According to r²SCAN+rVV10, the (311) surface plane of CaAl2O4 (calcium monoaluminate) (Fd-3m) (remark: perhaps lowered by a distortion) has a surface energy of 1.16 J/m². At the r²SCAN level, Ta7Nb8C16Po (P-1) shows a net magnetic moment of 0.00 μB per atom. At the r²SCAN level, Mn2FeZnN (P4/mmm) shows a formation energy of -0.28 eV per atom. According to r²SCAN, BaTiO3 (Amm2) has a theoretical band gap of 2.66 eV. In the lab, BaTiO3 (P4mm) shows a band gap of 3.2 eV (undoped).